| Compound | System | Method | Remark | Rice-Wang embrittlement energy per solute atom, signed negative for embrittlers and positive for cohesion enhancers, solute ending up on the Ti fracture surface [eV] | Segregation-induced change in ideal work of fracture per unit area, solute ending up on the Ti fracture surface [J m⁻²] |
|---|---|---|---|---|---|
| W solute at the CSL-matched Rh(111)‖Ti(0001) interface | 1 solute per 1.00 nm², 16:13 surface unit cell match, twist angle 13.9°, Ti strain 1.6% and 1.6% | r2SCAN | this method missed its lab check; an idealized interface, with no sites tried inside the Ti; the conductor would break within itself first | 3.54 | 0.57 |